At the DFT-PBEsol level, tetragonal Y₂Zn₂Al in P4/mbm (remark: without LO-TO splitting) shows a highest-frequency Γ mode without LO–TO splitting of 223 1/cm.

According to DFT-r2SCAN, Sr substituting for Rb (site 1 of 2) in RbCl in R3m (1 in 14) has a unit-cell parameter a of 4.604 Å, a c-axis length of 23.94 Å, an average distance from the impurity site to the 6 nearest atoms of 2.939 Å and a relative change in volume per atom of 1.450 %.

According to DFT (LDA), tetragonal Hf₄NiAl(101) surface in P4/mcc (t_film = 6.1 Å) (remark: doubtful: it includes the strain energy of another functional's geometry) has a surface energy σ of 2.26 J/m².

According to PET-OMat-S (machine-learned potential), Mg substituting for Ti (Mg_{Ti}) in trigonal TiS₂ (titanium disulphide) in P-3m1 (1/9 substitution) (remark: doubtful: it includes the strain energy of another functional's geometry) has an energy of substitution of 2.68 eV.

According to rev-vdW-DF2, a 2D sheet of monoclinic SnGeS₂Se₂ in P2₁/m (1 monolayer) has a hole effective mass (harmonic mean over directions) of 0.487 m_e.

At the MACE-MPA-0 (machine-learned potential) level, monoclinic Y₄Co₄Ga(010) surface in C2/m (t_film = 6.0 Å) shows a surface energy σ of 1.33 J/m².

At the DFT-HSE06 level, a neutral missing Al atom (v_{Al}) (4-fold site) in orthorhombic Hf₂TiRh₂NiAl₃ in Amm2 (27-atom supercell, referenced to the pure elements) (remark: doubtful: it includes the strain energy of another functional's geometry) shows a formation energy E_f of 3.31 eV.

At the DFT-HSE06 level, the (010) surface of Mg2GeO4 in Pbam (9.0 Å film) shows a surface energy σ of 1.33 J/m².